Computed values

* Os2Sb2TeS (No. 2): PET-MAD-S 1.6 (machine-learned potential) E_f -0.2 eV per atom
* Ti4VGe3 (No. 140): DFT (LDA) (remark: doubtful: it includes the strain energy of another functional's geometry) E_f -0.7 eV per atom
* HfIrSb (No. 111): LAK (remark: doubtful: it includes the strain energy of another functional's geometry) E_f -0.8 eV per atom
* Zr3FeAl3Si2 (No. 189): DFT-r2SCAN E_f -0.6 eV per atom
* ordered Mo0.75W0.25Pt (No. 42): DFT-r2SCAN E_f -0.3 eV per atom
* BaAg2GeSe3S (Cm): DFT-PBEsol E_f -0.7 eV per atom
* Nb2W2Mo3C7 (No. 156): DFT-r2SCAN E_f -0.2 eV per atom
* Pd2Se3S (P-3m1): rVV10 E_f -0.3 eV per atom
* La2RuSi (No. 160): PET-MAD-S 1.6 (machine-learned potential) E_f -0.6 eV per atom
* Mg4IrRh3 (No. 166): DFT-HSE06 (remark: doubtful: it includes the strain energy of another functional's geometry) E_f -0.5 eV per atom
* Sc3InTi2Zn2N2 (No. 69): DFT-r2SCAN E_f -0.8 eV per atom
* BaO6Cl2 (No. 43): SevenNet-0 (machine-learned potential) E_f -0.9 eV per atom; vs measured: BaO6Cl2 (phase not stated): formation enthalpy -762.7 kJ/mol, or -0.8783 eV/atom (298 K)
* TiPt7 (No. 139): DFT-HSE06 (remark: doubtful: it includes the strain energy of another functional's geometry) E_f -0.6 eV per atom
* Hf2Pt2GaBi (I-42d): DFT-r2SCAN E_f -0.9 eV per atom
* W4ZrTiMo2S16 (No. 38): DFT (LDA) (remark: doubtful: it includes the strain energy of another functional's geometry) E_f -1.2 eV per atom
* Zr2GaC (R3m): vdW-DF3-opt1 (remark: doubtful: it includes the strain energy of another functional's geometry) E_f -0.8 eV per atom